First-principles data

Within r2SCAN, with a whole hole, Ni3O8 (R-3) (element: O, hole: whole) is found to have an O K-edge XANES first-peak cross section (full core hole) of 3.792 Mb.